Relaxed structures from a DFT study of Cr on Si's site at the Si core of the 90° Shockley partial in SiC (F-43m)

They can include metastable forms and reference structures, such as a clean host or a free molecule. Learned potentials proposed many of the starting structures, and made any amorphous part.

The defect in the dipole's cell (C288CrSi287, charge -1, net moment 3 μB), relaxed in r2SCAN:
576
Lattice="15.0888 -15.1411 0.0158 16.9147 15.1411 -0.0209 0 0 12.3218" pbc="T T T"
C 12.055 -10.413 0.009
Si 13.838 -9.777 0.009
C 8.442 -7.88 0.016
Si 15.609 -7.254 0.006
C 15.644 -5.363 0.004
C 20.927 -5.383 0.006
Si 22.699 -4.788 0.023
Si 6.596 -4.696 0.008
Si 17.432 -4.735 0.003
C 22.752 -2.901 0.024
C 27.845 -2.915 0.007
C 6.513 -2.819 0.003
C 17.538 -2.845 -0.001
Si 2.878 -2.193 0.009
C 2.624 -0.307 0.02
Si 6.075 0.362 0.041
C 16.277 2.212 -0.003
C 27.268 2.159 0.004
C 5.875 2.26 0.002
C 11.073 2.351 -0.001
Si 18.077 2.842 -0.006
Si 29.045 2.831 -0.008
Si 12.821 2.899 0.001
C 18.153 4.733 0
C 23.549 4.683 0.028
C 12.869 4.767 0.007
Si 25.352 5.334 0.004
Si 9.341 5.386 -0.009
Si 14.628 5.378 0.003
Si 19.948 5.355 0.004
C 9.34 7.244 0.001
C 14.636 7.257 0.006
C 19.964 7.252 0.002
Si 11.103 7.852 0.02
Si 16.399 7.889 0
Si 21.753 7.888 0.006
C 11.081 9.716 0.048
C 16.362 9.776 -0.004
C 21.726 9.785 -0.004
Si 12.826 10.356 0.006
Si 18.127 10.411 -0.008
C 18.03 12.3 -0.017
Si 14.47 12.909 -0.018
C 7.768 -0.342 0.054
Si 10.889 0.508 0.135
Si 23.544 2.757 0.065
Si 24.522 -2.324 0.17
C 25.056 -0.499 0.606
Si 8.801 0.51 1.239
C 26.59 -0.492 1.315
C 13.053 -12.934 1.545
Si 14.817 -12.295 1.549
C 14.739 -10.406 1.548
C 20.028 -10.363 1.536
Si 16.509 -9.772 1.547
C 11.13 -7.885 1.545
C 16.492 -7.884 1.545
C 21.773 -7.876 1.544
Si 12.93 -7.251 1.547
Si 18.263 -7.253 1.544
C 12.965 -5.35 1.545
C 18.292 -5.369 1.544
C 7.549 -5.298 1.546
Si 20.067 -4.755 1.546
Si 9.369 -4.66 1.514
Si 14.771 -4.727 1.545
C 20.149 -2.869 1.54
C 14.878 -2.835 1.544
C 9.419 -2.746 1.465
Si 11.336 -2.15 1.527
Si 16.694 -2.204 1.537
C 22.171 -0.381 1.489
C 16.937 -0.317 1.522
Si 18.76 0.311 1.497
Si 30.176 0.313 1.508
C 3.255 2.231 1.536
C 13.65 2.221 1.541
C 18.961 2.2 1.527
C 8.452 2.33 1.494
Si 15.424 2.85 1.54
Si 20.794 2.805 1.533
Si 4.982 2.905 1.519
Si 10.2 2.947 1.531
C 15.496 4.738 1.543
C 20.846 4.71 1.542
C 26.244 4.668 1.538
C 10.222 4.798 1.543
Si 6.695 5.406 1.514
Si 11.988 5.381 1.546
Si 17.274 5.369 1.541
C 17.29 7.26 1.541
C 22.667 7.252 1.549
Si 13.747 7.874 1.548
Si 19.07 7.892 1.54
C 13.713 9.751 1.549
C 19.038 9.787 1.535
Si 15.462 10.396 1.536
Si 20.819 10.434 1.534
C 15.369 12.282 1.523
Si 17.109 12.932 1.522
C 16.889 14.823 1.513
Si 11.132 -9.801 1.551
Si 23.545 -7.293 1.552
Si 7.544 -7.227 1.558
C 23.541 -5.444 1.56
Si 25.29 -4.838 1.626
C 3.819 -2.814 1.555
Si 21.923 -2.273 1.554
Si 26.964 -2.328 1.554
Si 5.605 -2.129 1.56
C 11.753 -0.299 1.583
C 5.282 -0.25 1.616
Si 3.468 0.343 1.566
Si 13.495 0.329 1.553
Si 26.27 2.729 1.551
Si 22.654 5.331 1.567
C 11.989 7.246 1.558
C 25.262 -2.994 1.715
C 24.384 2.108 1.656
Si 23.919 0.233 1.869
C 9.133 -0.273 2.943
Si 8.613 -2.095 3.028
C 29.278 -0.335 3.009
Si 21.34 0.269 3.018
Si 27.402 0.266 2.962
Si 7.577 2.954 3.025
C 15.712 -12.925 3.09
Si 17.464 -12.286 3.093
C 12.051 -10.422 3.088
C 17.393 -10.401 3.089
Si 13.836 -9.781 3.087
Si 19.15 -9.761 3.084
C 8.442 -7.884 3.095
C 13.824 -7.886 3.086
C 19.13 -7.886 3.086
Si 15.609 -7.256 3.085
Si 20.894 -7.272 3.084
Si 10.238 -7.231 3.085
C 15.645 -5.365 3.084
C 20.902 -5.414 3.087
C 10.259 -5.308 3.073
Si 22.668 -4.846 3.093
Si 12.081 -4.703 3.086
Si 17.431 -4.736 3.083
Si 6.653 -4.629 3.089
C 22.675 -3.019 3.09
C 27.847 -2.902 3.102
C 12.168 -2.806 3.095
C 17.534 -2.847 3.08
C 6.647 -2.661 3.086
Si 2.863 -2.195 3.086
Si 14.024 -2.189 3.088
Si 19.324 -2.224 3.077
C 2.606 -0.307 3.089
C 14.303 -0.306 3.105
C 19.546 -0.335 3.055
Si 0.817 0.323 3.071
Si 10.885 0.349 3.102
Si 16.106 0.324 3.082
C 11.024 2.24 3.065
C 16.289 2.213 3.077
C 21.658 2.157 3.096
C 27.244 2.164 3.064
C 5.82 2.357 3.072
Si 18.087 2.841 3.073
Si 29.034 2.82 3.06
Si 12.793 2.855 3.078
C 12.849 4.737 3.085
C 18.16 4.736 3.078
C 23.546 4.682 3.128
C 7.577 4.809 3.051
Si 25.353 5.33 3.086
Si 9.341 5.4 3.076
Si 14.618 5.363 3.083
Si 19.957 5.36 3.082
C 14.629 7.246 3.085
C 9.337 7.255 3.084
C 19.977 7.265 3.079
Si 11.106 7.847 3.103
Si 16.395 7.883 3.081
Si 21.772 7.909 3.084
C 11.09 9.701 3.13
C 16.358 9.771 3.076
C 21.762 9.831 3.074
Si 12.826 10.359 3.094
Si 18.122 10.408 3.073
C 18.021 12.295 3.064
Si 14.464 12.918 3.055
Si 6.006 0.502 3.197
Si 23.533 2.758 3.185
Si 24.356 -2.348 3.267
C 23.844 -0.513 3.732
Si 8.104 0.512 4.245
C 22.304 -0.502 4.405
C 26.734 -0.379 4.548
C 13.037 -12.938 4.623
Si 14.809 -12.3 4.628
C 14.734 -10.409 4.63
C 20.028 -10.363 4.634
Si 11.151 -9.781 4.629
Si 16.505 -9.774 4.63
C 11.141 -7.876 4.623
C 16.488 -7.887 4.628
C 21.776 -7.877 4.625
Si 18.259 -7.256 4.626
Si 23.545 -7.284 4.64
Si 7.544 -7.229 4.635
Si 12.936 -7.247 4.625
C 12.972 -5.351 4.623
C 18.286 -5.376 4.626
C 23.543 -5.427 4.646
C 7.549 -5.3 4.63
Si 20.06 -4.767 4.625
Si 9.367 -4.662 4.624
Si 14.774 -4.728 4.624
C 20.135 -2.892 4.622
C 3.804 -2.83 4.62
C 14.885 -2.839 4.624
C 9.408 -2.738 4.621
Si 21.905 -2.329 4.612
Si 26.959 -2.272 4.632
Si 16.697 -2.204 4.621
Si 5.574 -2.14 4.621
C 16.941 -0.318 4.62
Si 3.415 0.335 4.641
Si 13.45 0.338 4.646
Si 18.741 0.315 4.602
Si 30.151 0.31 4.571
C 3.251 2.23 4.622
C 13.645 2.223 4.621
C 18.95 2.205 4.617
C 8.437 2.323 4.555
Si 15.426 2.847 4.617
Si 20.775 2.82 4.621
Si 26.34 2.808 4.637
Si 4.979 2.908 4.623
Si 10.194 2.902 4.6
C 15.495 4.736 4.622
C 20.84 4.721 4.627
C 26.28 4.711 4.621
C 10.215 4.77 4.61
Si 22.647 5.342 4.648
Si 6.698 5.402 4.6
Si 11.983 5.37 4.627
Si 17.275 5.366 4.619
C 11.986 7.238 4.639
C 17.289 7.256 4.62
C 22.664 7.259 4.629
Si 13.746 7.867 4.627
Si 19.069 7.888 4.619
C 13.715 9.743 4.628
C 19.035 9.78 4.612
Si 15.46 10.397 4.615
Si 20.814 10.424 4.612
C 15.366 12.286 4.602
Si 17.107 12.932 4.601
C 16.881 14.825 4.584
Si 25.299 -4.827 4.684
C 25.277 -2.973 4.74
Si 11.303 -2.15 4.651
C 5.158 -0.28 4.67
C 11.616 -0.271 4.687
C 24.557 2.142 4.741
Si 24.988 0.259 4.953
C 7.806 -0.294 5.932
Si 21.512 0.259 6.049
C 10.273 -5.334 6.15
Si 8.315 -2.141 6.087
C 19.634 -0.338 6.103
C 29.359 -0.338 6.127
Si 27.567 0.264 6.082
C 21.69 2.158 6.138
C 5.875 2.254 6.144
C 11.082 2.355 6.149
Si 7.591 2.934 6.107
C 7.577 4.792 6.131
C 18.027 12.298 6.144
Si 14.47 12.908 6.143
C 15.709 -12.926 6.171
Si 17.462 -12.287 6.175
C 12.054 -10.414 6.172
C 17.395 -10.398 6.171
Si 13.838 -9.777 6.172
Si 19.151 -9.747 6.169
C 8.442 -7.883 6.176
C 13.823 -7.882 6.169
C 19.137 -7.871 6.167
Si 15.608 -7.254 6.169
Si 20.907 -7.258 6.167
Si 10.242 -7.241 6.164
C 15.644 -5.363 6.167
C 20.927 -5.382 6.169
Si 22.699 -4.788 6.185
Si 6.599 -4.695 6.169
Si 12.088 -4.712 6.163
Si 17.431 -4.734 6.166
C 22.752 -2.901 6.185
C 27.844 -2.916 6.168
C 6.518 -2.809 6.159
C 12.194 -2.821 6.165
C 17.538 -2.844 6.162
Si 2.872 -2.194 6.169
Si 14.031 -2.194 6.165
Si 19.335 -2.221 6.154
C 2.61 -0.309 6.189
C 14.302 -0.312 6.166
Si 0.81 0.321 6.163
Si 16.094 0.323 6.154
Si 6.043 0.356 6.169
C 16.281 2.212 6.16
C 27.268 2.159 6.166
Si 18.08 2.843 6.156
Si 23.544 2.757 6.226
Si 29.045 2.831 6.155
Si 12.828 2.902 6.159
C 18.154 4.734 6.162
C 23.549 4.683 6.189
C 12.87 4.769 6.166
Si 25.352 5.333 6.164
Si 9.343 5.386 6.151
Si 14.63 5.379 6.164
Si 19.949 5.355 6.165
C 9.339 7.243 6.159
C 14.636 7.257 6.167
C 19.965 7.253 6.162
Si 11.102 7.851 6.181
Si 16.399 7.889 6.16
Si 21.755 7.888 6.166
C 11.08 9.716 6.209
C 16.361 9.776 6.156
C 21.728 9.787 6.155
Si 12.826 10.355 6.167
Si 18.126 10.41 6.152
Si 24.522 -2.324 6.331
Si 10.924 0.505 6.269
C 25.055 -0.499 6.767
Si 8.817 0.496 7.264
C 26.589 -0.493 7.477
C 9.398 -2.754 7.598
C 8.461 2.312 7.612
C 13.053 -12.935 7.708
Si 14.818 -12.296 7.712
C 14.739 -10.406 7.711
C 20.034 -10.374 7.696
Si 11.132 -9.801 7.713
Si 16.509 -9.773 7.711
C 11.129 -7.885 7.709
C 16.491 -7.885 7.708
C 21.777 -7.888 7.703
Si 12.929 -7.251 7.71
Si 18.263 -7.254 7.708
Si 23.545 -7.298 7.714
Si 7.543 -7.232 7.718
C 12.965 -5.351 7.709
C 18.292 -5.37 7.706
C 23.541 -5.447 7.721
C 7.545 -5.306 7.705
Si 20.067 -4.756 7.708
Si 9.362 -4.667 7.665
Si 14.77 -4.727 7.708
C 20.149 -2.87 7.702
C 3.817 -2.818 7.712
C 14.878 -2.835 7.71
Si 21.923 -2.273 7.715
Si 26.964 -2.329 7.716
Si 16.694 -2.204 7.701
Si 5.602 -2.148 7.721
Si 11.32 -2.139 7.686
C 22.171 -0.382 7.65
C 11.75 -0.286 7.74
C 16.938 -0.317 7.689
Si 3.486 0.338 7.721
Si 13.492 0.333 7.716
Si 18.76 0.311 7.66
Si 30.176 0.312 7.673
C 3.265 2.225 7.694
C 13.649 2.224 7.702
C 18.961 2.199 7.69
Si 26.269 2.729 7.713
Si 20.794 2.805 7.694
Si 4.995 2.893 7.684
Si 10.201 2.947 7.683
Si 15.423 2.851 7.702
C 15.496 4.738 7.703
C 20.846 4.709 7.704
C 26.244 4.667 7.7
C 10.221 4.798 7.699
Si 22.653 5.329 7.728
Si 6.703 5.389 7.68
Si 11.988 5.381 7.706
Si 17.274 5.368 7.702
C 11.989 7.245 7.718
C 22.665 7.25 7.709
C 17.289 7.259 7.702
Si 13.746 7.873 7.708
Si 19.069 7.891 7.701
C 13.713 9.751 7.71
C 19.037 9.786 7.695
Si 15.462 10.396 7.697
Si 20.818 10.429 7.694
C 15.37 12.282 7.684
Si 17.11 12.931 7.684
C 16.889 14.822 7.68
Si 25.29 -4.839 7.787
C 5.322 -0.266 7.756
C 24.384 2.108 7.817
C 25.262 -2.995 7.876
Si 23.919 0.233 8.03
C 9.091 -0.305 8.902
Si 27.402 0.265 9.124
C 12.051 -10.421 9.25
C 17.398 -10.404 9.249
Si 13.836 -9.781 9.249
Si 19.157 -9.768 9.246
C 13.823 -7.886 9.248
C 19.133 -7.892 9.246
Si 15.608 -7.256 9.247
Si 20.898 -7.28 9.245
Si 10.235 -7.225 9.246
C 15.645 -5.366 9.246
C 20.904 -5.419 9.247
C 10.252 -5.299 9.234
Si 12.075 -4.696 9.247
Si 17.431 -4.736 9.245
Si 6.646 -4.641 9.249
C 17.534 -2.848 9.242
C 6.631 -2.692 9.241
Si 2.87 -2.198 9.249
Si 14.015 -2.187 9.25
Si 19.324 -2.224 9.239
Si 8.576 -2.099 9.161
C 2.633 -0.308 9.249
C 19.547 -0.335 9.218
C 29.277 -0.335 9.171
Si 0.831 0.323 9.233
Si 16.098 0.324 9.246
Si 21.34 0.268 9.18
Si 10.821 0.361 9.235
C 11.013 2.25 9.222
C 16.285 2.213 9.239
C 27.244 2.164 9.225
C 5.839 2.329 9.227
Si 18.084 2.841 9.234
Si 29.034 2.82 9.221
Si 7.604 2.889 9.202
Si 12.782 2.857 9.237
C 12.848 4.739 9.245
C 18.158 4.735 9.239
C 7.584 4.778 9.207
Si 25.352 5.33 9.247
Si 9.339 5.39 9.239
Si 14.617 5.364 9.243
Si 19.955 5.358 9.243
C 9.337 7.25 9.245
C 14.629 7.246 9.246
C 19.974 7.262 9.24
Si 16.395 7.883 9.241
Si 21.768 7.904 9.245
C 16.359 9.771 9.237
C 21.756 9.823 9.235
Si 18.124 10.408 9.234
C 18.025 12.296 9.224
Si 14.465 12.917 9.216
C 15.719 -12.927 9.25
Si 17.474 -12.29 9.255
C 8.441 -7.884 9.256
Si 22.669 -4.848 9.254
C 22.675 -3.02 9.251
C 27.847 -2.902 9.263
C 12.156 -2.799 9.254
C 14.29 -0.305 9.27
Si 6.099 0.474 9.333
C 21.658 2.157 9.257
Si 23.532 2.758 9.346
C 23.545 4.681 9.289
Si 11.105 7.845 9.264
C 11.09 9.699 9.291
Si 12.825 10.358 9.255
Si 24.356 -2.349 9.428
C 23.844 -0.514 9.893
Cr 8.222 0.38 10.494
C 22.304 -0.503 10.565
C 26.733 -0.38 10.708
Si 30.155 0.31 10.73
C 16.889 14.824 10.742
C 13.039 -12.938 10.783
Si 14.812 -12.301 10.788
C 14.735 -10.409 10.789
C 20.036 -10.374 10.793
Si 11.15 -9.778 10.79
Si 16.507 -9.776 10.789
C 11.139 -7.871 10.784
C 16.489 -7.888 10.787
C 21.779 -7.886 10.784
Si 18.261 -7.258 10.785
Si 23.547 -7.288 10.8
Si 7.543 -7.229 10.796
Si 12.934 -7.245 10.785
C 18.287 -5.377 10.785
C 23.544 -5.43 10.807
C 7.545 -5.303 10.79
C 12.969 -5.349 10.781
Si 20.06 -4.769 10.785
Si 25.3 -4.828 10.845
Si 14.773 -4.727 10.784
Si 9.354 -4.647 10.784
C 20.135 -2.894 10.782
C 3.809 -2.83 10.783
C 14.882 -2.839 10.783
C 9.384 -2.71 10.782
Si 21.906 -2.33 10.773
Si 26.959 -2.272 10.793
Si 16.694 -2.204 10.781
Si 5.586 -2.148 10.784
Si 11.279 -2.142 10.807
C 5.221 -0.281 10.829
C 11.555 -0.261 10.843
C 16.937 -0.318 10.78
Si 3.456 0.334 10.798
Si 13.419 0.343 10.802
Si 18.739 0.314 10.763
C 3.265 2.226 10.782
C 13.633 2.224 10.781
C 18.948 2.205 10.778
C 8.442 2.357 10.755
Si 15.418 2.846 10.778
Si 20.774 2.819 10.782
Si 26.34 2.808 10.798
Si 5 2.891 10.783
Si 10.181 2.906 10.769
C 15.492 4.736 10.782
C 20.839 4.72 10.788
C 26.279 4.712 10.782
C 10.222 4.778 10.775
Si 22.646 5.342 10.809
Si 6.708 5.386 10.758
Si 11.983 5.373 10.789
Si 17.272 5.365 10.78
C 11.989 7.24 10.801
C 17.288 7.256 10.781
C 22.663 7.258 10.79
Si 13.747 7.869 10.788
Si 19.068 7.887 10.78
C 13.716 9.744 10.789
C 19.035 9.78 10.774
Si 15.462 10.398 10.776
Si 20.815 10.423 10.774
C 15.369 12.287 10.762
Si 17.111 12.933 10.762
C 25.277 -2.974 10.901
C 24.557 2.142 10.902
Si 24.988 0.259 11.114
Si 21.512 0.259 12.209
Si 27.568 0.264 12.242
C 15.711 -12.926 12.329
Si 17.465 -12.288 12.331
C 17.397 -10.399 12.329
Si 19.154 -9.749 12.323
C 13.823 -7.882 12.328
C 19.138 -7.872 12.325
Si 20.908 -7.259 12.324
Si 10.239 -7.235 12.324
C 10.268 -5.323 12.31
Si 12.086 -4.709 12.321
C 12.189 -2.819 12.317
Si 14.026 -2.194 12.321
Si 19.335 -2.222 12.313
Si 8.306 -2.125 12.304
C 14.288 -0.311 12.318
C 19.634 -0.338 12.262
C 29.36 -0.338 12.285
Si 0.819 0.322 12.318
Si 16.087 0.324 12.31
C 21.69 2.158 12.298
Si 7.597 2.93 12.276
C 7.575 4.798 12.307
